We ran LDA (VWN) on Pt5Au3 (I4/mmm) and found that its DOS within ~0.4 eV of E_F is 0.946 states/eV per atom.

We ran LDA on Hf3ZrMo2N6 (R3) and found that its DOS within ~0.4 eV of E_F is 0.446 states/eV per atom.

When CuW2Ti2 (Cm) is calculated with optB88-vdW, the DOS within ~0.4 eV of E_F is 0.990 states/eV per atom.

When Ir2WHfO8 (Pmmm) is calculated with PBE, the DOS within ~0.4 eV of E_F is 0.402 states/eV per atom.

When CdSr3Ge4Si (Cm) is calculated with LDA, the DOS within ~0.4 eV of E_F is 0.267 states/eV per atom.

When Zr2TaNb2N5 (Imm2) is calculated with r2SCAN, the DOS within ~0.4 eV of E_F is 0.374 states/eV per atom.

When a neutral niobium antisite on the tantalum site (site 1 of 2) in ordered Ta0.75Nb0.25Se2 (P-6m2) (36-atom cell) is calculated with PBE+D3(BJ), the DOS within ~0.4 eV of E_F is 0.552 states/eV per atom.

When a neutral Co vacancy in Na2MnCoAs2 (P-4m2) (24-atom cell) is calculated with PBE (remark: doubtful), the DOS within ~0.4 eV of E_F is 0.475 states/eV per atom, the spin polarization P close to the Fermi level is 42.07 %, the total spin magnetic moment of the cell is 8.954 μB and the maximum atom-resolved spin moment is 3.074 μB.

When GaLi2PTe (P4/mmm) is calculated with PBE (remark: doubtful), the DOS within ~0.4 eV of E_F is 0.213 states/eV per atom.

When MgAu2Al (P63/mmc) is calculated with r2SCAN, the DOS within ~0.4 eV of E_F is 0.206 states/eV per atom.

We ran r2SCAN+SOC on a neutral Ta vacancy (12-fold site) in Ta3V3B4 (P2/m) (30-atom cell) and found that its DOS within ~0.4 eV of E_F is 0.427 states/eV per atom.

When Sb3GaSe4Te2 (Cm) is calculated with rev-vdW-DF2, the DOS within ~0.4 eV of E_F is 0.220 states/eV per atom.